First-principles data

crystal; symmetry; method; remark; SrPbHf2O6–SrPbHf2S6 mixing energy (Imm2 endmembers as reference) [meV per atom]
SrPbHf2S5O; Imm2; DFT-r2SCAN; doubtful: the cell and its end members may not have kept one structure; 47.50